First-principles data

Crystal & Case & Method & Remark & Result \\
\hline
amorphous indium gallium zinc oxide with an atomic ratio of In:Ga:Zn = 3:1:2 & In atom (with a share of the trapped electrons; neighbours O at 2.23, 2.34, 2.36 and 2.60 Å; nearest metal In at 3.09 Å; 1.5 Å from the defect) at an O vacancy with one H 4.4 Å away (charge -1; as H on metal; the missing O was bonded to 3 In; the metals nearest to the vacant site are In at 1.5 Å, In at 2.2 Å, Ga at 2.5 Å, In at 2.7 Å and In at 3.5 Å) & LAK on r2SCAN geometries & such values missed their lab check, which had only other elements; a learned potential made the glass; it may ionize in a larger cell; metals trap two of the electrons, and in HSE06 such forms are almost never as stable as charge +1; includes a lasting rearrangement of the glass & ¹¹⁵In quadrupole coupling C_Q (eQV_zz/h) -304 MHz; quadrupolar asymmetry parameter η$_Q$ 0.56 \\
amorphous indium gallium zinc oxide with an atomic ratio of In:Ga:Zn = 2:1:1 & In atom (bonded to 6 O; 2.69 Å from the defect) at interstitial H (charge -1; as a hydroxyl; nearest metals Zn at 2.6 Å, Ga at 2.7 Å, In at 2.7 Å, In at 2.7 Å and Zn at 3.1 Å) & r2SCAN & such values missed their lab check, which had only other elements; a learned potential made the glass; it may ionize in a larger cell; metals trap two of the electrons, and in HSE06 such forms are almost never as stable as charge +1 & ¹¹⁵In quadrupole coupling C_Q (eQV_zz/h) 202 MHz; quadrupolar asymmetry parameter η$_Q$ 0.86 \\
a-InZnO (In:Zn = 5:1) & In atom (with a share of the trapped electrons; neighbours O at 2.19, 2.24, 2.40 and 2.50 Å; nearest metal Zn at 2.62 Å; 1.8 Å from the defect) at an O vacancy with one H 2.8 Å away (charge -1; as H on metal; the missing O was bonded to 2 In and 1 Zn; the metals nearest to the vacant site are In at 1.8 Å, Zn at 1.9 Å, In at 2.5 Å, Zn at 2.7 Å and In at 3.6 Å) & LAK on r2SCAN geometries & such values missed their lab check, which had only other elements; a learned potential made the glass; it may ionize in a larger cell; metals trap two of the electrons, and in HSE06 such forms are almost never as stable as charge +1; the sign means little, as η is near 1 & ¹¹⁵In quadrupole coupling C_Q (eQV_zz/h) 227 MHz; quadrupolar asymmetry parameter η$_Q$ 0.93 \\
amorphous indium gallium zinc oxide with an atomic ratio of In:Ga:Zn = 1:2:1 & In atom (bonded to 6 O; 3.96 Å from the defect) at interstitial H (charge -1; as H on metal; nearest metals Ga at 1.6 Å, Ga at 1.8 Å, Ga at 2.8 Å, In at 3.0 Å and Ga at 3.2 Å) & LAK on r2SCAN geometries & such values missed their lab check, which had only other elements; a learned potential made the glass; usually not the lowest form at this charge & ¹¹⁵In quadrupole coupling C_Q (eQV_zz/h) -180 MHz \\